First-principles data

Within DFT-PBEsol, Sn₂Al₆Mn (space group P6̄2m) is found to have an E_f of 0.0 eV per atom. VW₂ZrSi₄ (space group C2/m) was studied in PET-OMat-S (machine-learned potential), where its E_f equals -0.1 eV per atom. OsF₂I₂ (space group Cmmm) was studied in DFT-r2SCAN (remark: doubtful: it includes the strain energy of another functional's geometry), where its E_f equals -1.1 eV per atom. NbHfSr₂Se₆ (space group P4/mmm) was studied in r2SCAN+rVV10 (remark: doubtful: it includes the strain energy of another functional's geometry), where its E_f equals -1.5 eV per atom. Within DFT-r2SCAN, GaPbBO₄ (space group Pnma) is found to have an E_f of -2.1 eV per atom. Cu₆TiY (space group Pmm2) was studied in SevenNet-l3i5 (machine-learned potential), where its E_f equals -0.1 eV per atom. Within OFR2, In₅Ag (space group P4/mmm) (remark: doubtful: it includes the strain energy of another functional's geometry) is found to have an E_f of 0.0 eV per atom. Within DFT-r2SCAN, IrZnBr₆ (space group P3̄) is found to have an E_f of -0.6 eV per atom. Al₄Cu₅Ta (space group P4/mmm) was studied in RPA@r2SCAN, where its E_f equals -0.1 eV per atom. Within DFT-PBEsol, CdSr₂AsSb (space group Cmc2₁) is found to have an E_f of -0.9 eV per atom. Within DFT-PBEsol, ScPb2TaO6 (space group P4/mcc) is found to have an E_f of -2.4 eV per atom. Within DFT-PBEsol, BiSnCsBr₆ (space group P3̄1m) is found to have an E_f of -1.1 eV per atom.